Task: estimate the hybrid DFT (HSE06) result for the C–Ge complex (C(N)–Ge(Al)) in wurtzite AlN (space group #186) (charge +1, spin 1/2, about Cs symmetry, nucleus: N with 4 Al at 1.88 to 1.93 Å, 3.09 Å from the atom with the most spin).
Answer: isotropic hyperfine parameter A_iso of ¹⁴N 6.16 MHz, nitrogen-14 anisotropic hyperfine parameter (A∥ − a)/2 3.37 MHz, CQ(¹⁴N) 0.48 MHz, nuclear quadrupole coupling asymmetry η 0.34, Voronoi spin population of the atom 0.061 electrons and s-projected spin magnetization within the atom's PAW sphere 0.003 electrons

Q: What does r2SCAN on HSE06 geometries give for B on the N site (B(N)) in c-BN (charge -1, spin 1/2, about C3v symmetry, nucleus: N with 4 B at 1.56 Å, 5.04 Å from the atom with the most spin, mean of 3 alike) (remark: in a test radical the isotropic part was over 25% off the all-electron value)?
A: The isotropic hyperfine parameter A_iso of ¹⁴N is 1.09 MHz and the nitrogen-14 anisotropic hyperfine parameter (A∥ − a)/2 is 0.26 MHz.

Task: estimate the hybrid DFT (HSE06) result for the Li–Mn complex (Li(Ga)–Mn(Ga)) in wurtzite GaN (charge 0, spin 1, about Cs symmetry, nucleus: N with 1 Mn at 1.71 Å, 2 Ga at 2.00 Å and 1 Li at 2.27 Å, 1.71 Å from the atom with the most spin).
Answer: isotropic hyperfine parameter A_iso of ¹⁴N -3.67 MHz, nitrogen-14 anisotropic hyperfine parameter (A∥ − a)/2 -2.23 MHz, CQ(¹⁴N) 1.17 MHz, nuclear quadrupole coupling asymmetry η 0.61, Voronoi spin population of the atom -0.079 electrons and s-projected spin magnetization within the atom's PAW sphere -0.004 electrons